[WC] In5GaN6 (P31m), Sn-on-In substitution (site 2 of 2), 1 of 15 replaced (remark: doubtful: it includes the strain energy of another functional's geometry): substitution energy = 0.4 eV
[LDA] Sr2TiRuO6 (P4/mmm), La-on-Sr substitution, 1 of 8 replaced: substitution energy = -1.6 eV
[PBE] Li3Au (Fm-3m), Ga-on-Li substitution (next to 8 Li), 1 of 24 replaced (remark: doubtful: it includes the strain energy of another functional's geometry): substitution energy = -0.1 eV
[PBE] WMoCuAl5 (P4/mmm), Co-on-Cu substitution, 1 of 4 replaced: substitution energy = 0.5 eV